Simulation summary

Lu2Be2SiO7 in P-421m | r2SCAN meta-GGA | density: 6.92 g/cm³ | energy above competing phases: -2 meV/atom | cohesive energy: 6.81 eV/atom
rhombohedral thorium nitride iodide in R-3m | r2SCAN+rVV10 | density: 7.83 g/cm³ | energy above competing phases: 100 meV/atom | cohesive energy: 6.16 eV/atom
NiAs-type cobalt monoantimonide in P6_3/mmc | r2SCAN meta-GGA | density: 9.08 g/cm³; vs experimental value: density = 8.8 g/cm³ (hexagonal, 298 K)
LaIr2Al2 in P4/nmm | r2SCAN meta-GGA | density: 10.15 g/cm³ | energy above competing phases: -18 meV/atom | cohesive energy: 6.04 eV/atom | states at Fermi level: 0.41 per eV per atom
monoclinic Ce4H(NH2)3N4 in Pm | DFT (PBEsol) | density: 5.75 g/cm³
monoclinic arsenic telluride | r2SCAN+rVV10 | density: 6.04 g/cm³ | energy above competing phases: -7 meV/atom | cohesive energy: 2.73 eV/atom; vs experimental value: density = 6 g/cm³ (300 K), cohesive energy = 2.64 eV per atom (heats of formation)
hexagonal magnesium sulfide in P6_3/mmc | r2SCAN meta-GGA | density: 2.22 g/cm³ | energy above competing phases: 48 meV/atom | cohesive energy: 3.96 eV/atom; vs experimental value: MgS (Fm-3m): cohesive energy = 185 kcal/mol (six-coordinate structure); MgS (cubic, Fm-3m): density = 2.68 g/cm³ (298 K)
Cs4LiSiO4 in P-1 | DFT (PBE) | density: 2.56 g/cm³ | energy above competing phases: -17 meV/atom | cohesive energy: 4.01 eV/atom | states at Fermi level: 0.20 per eV per atom
PdV2Se6 in C2/m | r2SCAN+rVV10 | density: 6.21 g/cm³ | energy above competing phases: 50 meV/atom | cohesive energy: 4.02 eV/atom | states at Fermi level: 0.25 per eV per atom
cubic PaAs in Fm-3m | DFT (PBE) | density: 10.47 g/cm³ | energy above competing phases: -152 meV/atom | cohesive energy: 6.03 eV/atom | states at Fermi level: 1.09 per eV per atom
tetragonal BaRhSi in P4/nmm | r2SCAN+rVV10 | density: 5.32 g/cm³ | cohesive energy: 5.12 eV/atom
rhombohedral La3Pd4 in R-3 | r2SCAN+rVV10 | density: 8.66 g/cm³ | energy above competing phases: 6 meV/atom | cohesive energy: 5.19 eV/atom | states at Fermi level: 0.59 per eV per atom
orthorhombic LaGaSb2 in C222_1 | r2SCAN meta-GGA | density: 6.71 g/cm³ | energy above competing phases: 65 meV/atom | cohesive energy: 3.78 eV/atom | states at Fermi level: 0.23 per eV per atom
cubic CsPdBr3 in Pm-3m, NM calculation | r2SCAN+rVV10 | density: 5.56 g/cm³ | cohesive energy: 3.05 eV/atom | states at Fermi level: 0.238 per eV per atom
BaTh4N5 in P4/nmm | r2SCAN+rVV10 | density: 10.42 g/cm³ | energy above competing phases: 54 meV/atom | cohesive energy: 6.83 eV/atom | states at Fermi level: 0.29 per eV per atom
orthorhombic La3Ni4Si4 in Immm | r2SCAN meta-GGA | density: 6.24 g/cm³ | energy above competing phases: 11 meV/atom | cohesive energy: 5.22 eV/atom | states at Fermi level: 0.79 per eV per atom
monoclinic mercury(II) molybdate in C2/c | r2SCAN meta-GGA | density: 7.24 g/cm³ | energy above competing phases: -63 meV/atom | cohesive energy: 4.49 eV/atom
tetragonal Rb6Sr3P4S16 in P-4, NM calculation | r2SCAN+rVV10 | density: 2.95 g/cm³ | cohesive energy: 3.82 eV/atom
KMgH3 in Pm-3m | r2SCAN meta-GGA | density: 1.74 g/cm³ | energy above competing phases: -17 meV/atom | cohesive energy: 2.28 eV/atom
tetragonal Rh2BeTe in P4/nmm | DFT (PBE) | density: 7.82 g/cm³ | energy above competing phases: 31 meV/atom | cohesive energy: 4.83 eV/atom | states at Fermi level: 0.41 per eV per atom
orthorhombic Sc2Ag in Pnma | r2SCAN meta-GGA | density: 5.04 g/cm³ | cohesive energy: 3.84 eV/atom | states at Fermi level: 0.71 per eV per atom
chalcopyrite copper aluminum disulfide | r2SCAN meta-GGA | density: 3.50 g/cm³ | energy above competing phases: -62 meV/atom | cohesive energy: 4.32 eV/atom; vs experimental value: density = 3.47 g/cm³ (chalcopyrite)
cubic TaReO6 in Fm-3m | r2SCAN meta-GGA | density: 6.91 g/cm³ | energy above competing phases: 33 meV/atom | cohesive energy: 6.31 eV/atom
tetragonal ordered Mg0.5Zn0.5Se in P-4m2 | r2SCAN+rVV10 | density: 4.41 g/cm³ | cohesive energy: 3.19 eV/atom